Computed values

compound; space group; case; functional; atomic spin population (Voronoi partitioning) [electrons]
h-BN; P63/mmc; Be on B's site, at the measured lattice, charge 0, spin 1/2, about C2v symmetry, nucleus: N with 3 B at 1.44 to 1.47 Å, 4.45 Å from the atom with the most spin; r²SCAN on HSE06 geometries; 0.089